Computed values

crystal  symmetry  system  expt.  theory  remark  result
rhombohedral Al4C3  -  -  formation enthalpy -51.6 kcal/mol (298 K)  HSE06+D3  -  heat of formation -0.2 eV atom⁻¹
tetragonal Be3Te4Zn  #121  -  -  r2SCAN+rVV10  -  magnetization M 0.0 μB/atom
monoclinic Ba2GeO4  #14  -  -  DFT-r2SCAN  -  bulk modulus B_0 70 GPa
B8 BeSe(11-20)  -  -  -  r2SCAN+rVV10  -  surface energy σ 0.3 J m⁻²
orthorhombic O26SbTa3Zr8  #30  -  -  DFT-PBEsol  -  heat of formation -3.2 eV atom⁻¹
monoclinic LiMgN4WY  #7  -  -  r2SCAN, of the electrons alone, at long wavelengths  -  double refraction 0.105; real part of the refractive index 2.260
orthorhombic Hf2O6Sn  #60  start: r²SCAN, carriers: holes  -  G₀W₀@r2SCAN, with spin-orbit coupling where it matters, at 300 K  -  hole DOS effective mass (G0W0) 4.49 m_0
orthorhombic La3N5Ru  #62  -  -  r2SCAN+rVV10  -  atomic volume 16 A^3/atom
monoclinic O24SrTh4V6  #5  -  -  r2SCAN+U  -  atomic volume 13 A^3/atom
tetragonal O6Sb2Zn  #136  -  -  Slack's formula on r2SCAN's elastic constants  -  lattice thermal conductivity at room temperature from the Slack model 8.9 W/(m·K)
trigonal CS2Sc3  #164  spin-orbit: if heavy  -  DFT-r2SCAN  -  phonon-limited resistivity at room temperature along the most conductive direction (r2SCAN, with any spin-orbit correction) 21.55 μΩ-cm; resistivity anisotropy ρ_max/ρ_min (r2SCAN, with any spin-orbit correction) 1.12; phonon-limited resistivity at 77 K from the Ziman formula (r2SCAN, including any spin-orbit correction) 2.03 μΩ-cm; phonon-limited TCR at room temperature (r2SCAN, including any SOC correction) 0.409 % per K; Drude relaxation time at room temperature (r2SCAN, with any spin-orbit correction) 12.2 fs; unscreened plasma frequency ω_p from the r²SCAN functional 4.24 eV
Pt2Hg  P-3m1  (01-11) surface  -  r2SCAN+rVV10  -  surface energy σ 1.1 J m⁻²
tetragonal Mg6O8VZn(001)  #123  -  -  r2SCAN+U  may be polar  surface energy σ 1.1 J m⁻²
monoclinic Au3InO6  #12  temperature: 900, bands: hse06, carriers: electrons, doping: 19  -  AMSET without the carriers' screening of phonons (r2SCAN's bands fitted to HSE06's, with spin-orbit coupling)  -  S (AMSET, n_e = 10¹⁹ cm⁻³, T = 900 K) -524 uV/K; AMSET power factor at 900 K and optimal electron doping 7.9 μW/(cm K²); peak n-type thermoelectric power factor S²σ at 900 K along the most favorable axis, from AMSET 12.4 μW/(cm K²); thermoelectric power factor (PF) anisotropy ratio, best/worst axis, with electron doping optimised for the best axis (AMSET, T = 900 K) 5.9; peak n-type ZT at 900 K with an assumed lattice thermal conductivity 0.57
tetragonal As2Ir2Sr  #139  -  -  DFT-r2SCAN  -  magnetization M 0.0 μB/atom
CaLaSiI3  P-3m1  -  -  DFT-r2SCAN  -  bulk modulus B_0 14 GPa
tetragonal O2PbSc2  #139  -  -  DFT-r2SCAN  -  heat of formation -2.7 eV atom⁻¹
BaCdO2  Pnma  -  -  DFT-HSE06  -  magnetization M 0.0 μB/atom
hexagonal Be2C3Mo2  #194  -  -  DFT-r2SCAN  -  bulk modulus B_0 303 GPa
SrCaOs6Pt2Sb24  R-3  -  -  DFT-r2SCAN  -  magnetization M 0.0 μB/atom
rhombohedral BiInP2S6  #146  -  -  DFT-r2SCAN  -  bulk modulus B_0 12 GPa
monoclinic Mg2O8Ti3  #12  -  -  r2SCANh, of the electrons alone, at long wavelengths  -  double refraction 0.347; real part of the refractive index 2.080
orthorhombic Bi2InNi3YZr2  #44  -  -  r2SCAN+rVV10  -  D_calc 8.91 g/cm3; energy above the lowest-energy combination of other phases 38 meV atom⁻¹; cohesive energy of the solid 4.92 eV atom⁻¹
tetragonal Cl6KV  #82  -  -  DD-RSH-CAM  -  computed DD-RSH-CAM direct–fundamental gap difference E_g,dir − E_g 0.02 eV
hexagonal Mn2O8W3  #186  -  -  r2SCAN+U  -  bulk modulus B_0 181 GPa
rhombohedral O8Pd3Sr2  #166  -  -  Boltzmann equation in r2SCAN  -  r2SCAN BTE coherent share of κ_lat at room temperature 1.63 %; lattice thermal conductivity anisotropy ratio κ_max/κ_min at room temperature (BTE, r2SCAN) 1.40; r2SCAN phonon thermal conductivity κ_ph in the direction of poorest heat conduction at room temperature 15.1 W/(m·K); average relative linewidth ⟨Γ/ω⟩ at room temperature from the r2SCAN phonon Boltzmann equation 0.69 %; directionally averaged lattice thermal conductivity κ_L at room temperature from the r2SCAN phonon BTE 19.16 W/(m·K)
Bi2PtAuO7  Imma  -  -  DFT-r2SCAN  -  D_calc 10.50 g/cm3; energy above the lowest-energy combination of other phases 119 meV atom⁻¹; cohesive energy of the solid 3.79 eV atom⁻¹; Fermi-level density of states 0.23 per eV per atom
orthorhombic B4MgNb  #51  -  -  DFT-r2SCAN  -  atomic volume 9 A^3/atom
hexagonal C3Nb3Si  #194  -  -  DFT-PBEsol  -  heat of formation -0.5 eV atom⁻¹
tetragonal AuH3Rb(100)  #139  -  -  r2SCAN+rVV10  -  VBM depth below vacuum 5.1 eV
monoclinic BiO2W  #13  -  -  DFT-r2SCAN  -  D_calc 11.00 g/cm3; energy above the lowest-energy combination of other phases 567 meV atom⁻¹; cohesive energy of the solid 4.99 eV atom⁻¹; Fermi-level density of states 0.52 per eV per atom
monoclinic Bi3K3O18Ti4V2  #6  -  -  DFT-r2SCAN  -  largest atom-resolved magnetic moment 0.64 μB; magnetic polarization J 0.00 T; energy of the lowest non-ferromagnetic order relative to the ferromagnetic state -63 meV per magnetic atom